Simulation summary

Calculations on Fe2NiRh (Cmmm) with DFT-r2SCAN yield a real part of the dielectric constant at a wavelength of 633 nm of 1.8 and an imaginary relative permittivity (2nk) at 633 nm of 27.

Calculations on Ca2Pt3Si (R-3m) with DFT-r2SCAN yield an unscreened Drude ħω_p of 4.95 eV, a smallest eigenvalue of the unscreened plasma frequency tensor of 4.03 eV, a first (lowest) plasmon energy of 12.89 eV, a LSPR quality factor −ε′/ε″ (λ = 633 nm) of 0.54, a solar-weighted absorptance of an optically thick sample of 35 % and a T_lum (film thickness 10 nm) of 30 %.

With r2SCAN+rVV10 shifted to the HSE06 gap, we obtain for AsClS₂Sr₄ (I4/mmm, no. 139) an ordinary-ray index of refraction at a wavelength of 589 nm of 2.57 and a refractive index for 589 nm light polarised parallel to the c-axis of 2.58.

With r2SCAN+rVV10, we obtain for Cu₂(OH)₃Cl (copper oxychloride) (P2₁/m, no. 11) a minimum O–H interatomic distance of 0.97 angstrom, a minimum Cu–O interatomic distance of 1.91 angstrom and a minimum H–Cl interatomic distance of 2.24 angstrom.

Calculations on AlGaMgSe₃Te (P1, no. 1) with r2SCAN+rVV10 yield a minimum Al–Se interatomic distance of 2.40 angstrom, a minimum Ga–Se interatomic distance of 2.42 angstrom, a minimum Mg–Se interatomic distance of 2.58 angstrom and a minimum Ga–Te interatomic distance of 2.60 angstrom.

Calculations on CaCeN₂ (I4₁/amd, no. 141) with DFT-r2SCAN yield an energy above the ground-state hull of 0.0 meV/atom, a cohesive energy of the solid of 5.43 eV atom⁻¹ and a ρ_calc of 5.53 g/cm^3.

Calculations on SrZnOS (strontium zinc oxysulfide) (Cmc2₁, no. 36) with DFT-r2SCAN yield a principal EFG component V_zz at the Sr site of 7.16 ×10²¹ V/m², an asymmetry parameter η of the Sr EFG tensor of 0.60, a magnitude of C_Q(Sr) of 52.8 MHz, a highest zero-field quadrupole resonance frequency of the Sr nuclei of 8.54 MHz, a principal EFG component V_zz at the Zn site of -5.92 ×10²¹ V/m² and an asymmetry parameter η of the Zn EFG tensor of 0.37.

With DFT-HSE06, we obtain for C6H16GaNO (P21) a computed minimum direct band gap of 6.30 eV and a computed band gap with SOC of 6.12 eV.